Calculated properties

Ba6SeS3Br2 (space group C2/m, no. 12) / r2SCAN+rVV10 / incompressibility: 41 GPa
Ti2W3 (space group R-3m) / r2SCAN / incompressibility: 223 GPa
MoRu6Al5 (space group Immm) / r2SCAN / incompressibility: 236 GPa
SrZrZn4 (space group P6/mmm) / r2SCAN / incompressibility: 65 GPa
Zr3Co2NiAl3 (space group P-62m, no. 189) / r2SCAN / incompressibility: 143 GPa
PdBi (space group P21/c, no. 14) / r2SCAN / incompressibility: 98 GPa
RhPdBi2 (space group P-3m1, no. 164) / r2SCAN / incompressibility: 110 GPa
PtGeS4 (space group P2/m) / r2SCAN+rVV10 / incompressibility: 46 GPa
ordered RbMg0.5Cd0.5F3 (space group Fm-3m, no. 225) / r2SCAN / incompressibility: 71 GPa
Ba4Ru2WO12 (space group R3m, no. 160) / r2SCAN / incompressibility: 114 GPa
Ta4Co3 (space group P6/mmm, no. 191) / r2SCAN / incompressibility: 216 GPa
CaCo2GeP (space group I4mm, no. 107) / r2SCAN / incompressibility: 100 GPa
GdPtSn (space group Pnma) / r2SCAN / incompressibility: 115 GPa
ScCu2Al3 (space group P6/mmm, no. 191) / r2SCAN / incompressibility: 112 GPa
BaMn4O8 (space group I4/m, no. 87) / r2SCAN+U / incompressibility: 167 GPa
Au3SbS3 (space group R3c, no. 161) / r2SCAN / incompressibility: 32 GPa
Fe2Zn5 (space group P4/mbm, no. 127) / r2SCAN / incompressibility: 104 GPa
TmRh2Ge2 (space group I4/mmm) / r2SCAN / incompressibility: 151 GPa
La2CrAl3 (space group R-3m, no. 166) / r2SCAN / incompressibility: 67 GPa
Hf2Ni2Pd (space group P4/mbm, no. 127) / r2SCAN / incompressibility: 173 GPa
La3Mg4Rh4 (space group Immm, no. 71) / r2SCAN / incompressibility: 75 GPa
β-thorium tetrachloride / r2SCAN+rVV10 / incompressibility: 41 GPa
Co2GaGe2 (space group P-3m1) / r2SCAN / incompressibility: 154 GPa
ordered GaAs0.25P0.75 (space group P-43m, no. 215) / r2SCAN / incompressibility: 84 GPa